[DFT-PBE] MgTaBO5 (C2/c): E_form = -2.62 eV/atom
[DFT-r2SCAN] Co5Ni2P (Cmcm): E_form = -0.09 eV/atom
[r2SCAN+rVV10] NiH3AsO6 (P6_3): E_form = -1.08 eV/atom
[r2SCAN+rVV10] CsNa2BO3 (Pmmn): E_form = -2.17 eV/atom
[DFT-r2SCAN] LiAlF4 (lithium tetrafluoroaluminate) (P2_1/c): E_form = -3.64 eV/atom
[DFT-r2SCAN] CaHg2 (P6/mmm): E_form = -0.53 eV/atom [measured: CaHg2 (phase not stated): formation enthalpy -169 kJ/mol, or -0.584 eV/atom (298 K, Knudsen effusion mass spectrometry)]
[DFT-r2SCAN] LiCu3SiS4 (P-43m): E_form = -0.59 eV/atom
[DFT-r2SCAN] Be4OF6 (P2_1): E_form = -3.37 eV/atom
[DFT-r2SCAN] LaAl (Cmcm): E_form = -0.47 eV/atom
[DFT-PBE] HfSi2N4 (I-4): E_form = -1.05 eV/atom
[r2SCAN+rVV10] RaGa2Te4 (I-4): E_form = -0.84 eV/atom
[r2SCAN+U] TlNbF6 (Fm-3m), treated as non-magnetic: E_form = -3.08 eV/atom
[DFT-PBE] Tl2CrO4 (thallium chromate) (P-3m1): E_form = -1.48 eV/atom [measured: Tl2CrO4 (Pnma): formation enthalpy -225.8 kcal/mol (298 K)]
[DFT-r2SCAN] LiBiCuO4 (Imma): E_form = -1.14 eV/atom
[DFT-r2SCAN] CoMn2F6 (P-31m): E_form = -2.62 eV/atom
[r2SCAN0] Li2SiF6 (P-31m): E_form = -3.46 eV/atom [measured: Li2SiF6 (P321): formation enthalpy -704.4 kcal/mol, or -3.394 eV/atom (298 K)]
[r2SCAN+D4] AsN4S4F5 (P2_1/m): E_form = -0.72 eV/atom
[r2SCAN+U+rVV10] TiMoCl6 (P312): E_form = -1.60 eV/atom
[DFT-r2SCAN] KNiPO4·H2O (Pmn21): E_form = -1.83 eV/atom
[r2SCAN+U] LiFeF4 (I4_1/a): E_form = -2.75 eV/atom
[r2SCAN+rVV10] Zn(OH)F (zinc hydroxyfluoride) (Pmn2_1): E_form = -1.84 eV/atom
[r2SCAN+U] Au3Cr2F12 (P-31m): E_form = -1.92 eV/atom
[DFT-PBE] TiAsTe (Immm): E_form = -0.69 eV/atom
[DFT-r2SCAN] ThRhC (P4_2/mmc): E_form = -0.54 eV/atom
[DFT-r2SCAN] CsCuCl3 (Pbcn): E_form = -1.41 eV/atom
[DFT-r2SCAN] CsNaSiO3 (C2/m): E_form = -2.44 eV/atom
[DFT-r2SCAN] CaRh2Zn3 (P6/mmm): E_form = -0.50 eV/atom
[DFT-PBE] NaVO3 (sodium metavanadate) (Pnma): E_form = -2.31 eV/atom [measured: NaVO3 (C2/c): formation enthalpy -1145.8 kJ/mol (298 K)]
[DFT-r2SCAN] Mn4Ni3CuP4 (P-43m): E_form = -0.41 eV/atom
[DFT-r2SCAN] TaNb4SiB2 (I4/mcm): E_form = -0.73 eV/atom
[r2SCAN+rVV10] Ba2Zn3P2O2 (I4/mmm): E_form = -1.50 eV/atom
[vdW-DF-cx] Ag2CuNbSe4 (P-42m): E_form = -0.38 eV/atom